Calculated properties

Compound & Space group & Case & Theory & Specific surface energy [J/m^2] \\
\hline
Nb2Co3Ge & P63/mmc & (10-10) surface, 4.2 Å film & PET-OMat-S (machine-learned potential) & 2.52 \\